formula	system	method	remark	result
single N-for-O substitution in a low-density model of amorphous InGaZnO4 at 5.24 g/cm³	original O-site coordination: Ga, Zn and In at 1.91, 1.95 and 2.17 Å, respectively	HSE	a learned potential made the glass; not checked against measurements, and a related check on crystals missed; a single hole may be bound too weakly; one site in one model	(1+/0) charge transition level below the CBM 1.81 eV; (0/1-) charge transition level below the CBM 1.12 eV; (1+/0) charge transition level above the VBM 0.85 eV; (0/1-) charge transition level above the VBM 1.54 eV
*W(OH) → *WO + *H over W(110)	-	rev-vdW-DF2	this method missed its lab check	energy barrier for the surface reaction from the adsorbed initial state 0.91 eV